First-principles data

Formula, Case, Functional, Remark, Result
aqueous [Ni(C2H7NO)(H2O)4]²⁺, "octahedral, triplet, ligand bound by 1 alcohol OH and 1 amine N, protonated at coordinated alcohol O; ligand, in any protonation state: ethanolamine", B3LYP-D4/C-PCM with no outer waters, -, r(O–H) for the most positive H 0.971 Å; ZPE 527.0 kJ mol⁻¹; coordination number of Ni 6
intermediate of the gas-phase reaction Hf(N(CH3)2)4 + cyclo[NHSiH2NHSiH2] → Hf(NHSiH2NHSiH2N(CH3)2)(N(CH3)2)3, "singlet, with both the old and the new bonds; second reactant: a molecular model of a silazane ring of two Si; surface modeled: silicon nitride", PBE0-D3(BJ)//ωB97X-D3(BJ), not checked against measurements; a structure keeps a stray imaginary mode, ΔH(298 K) relative to separated reactants -77.5 kJ mol⁻¹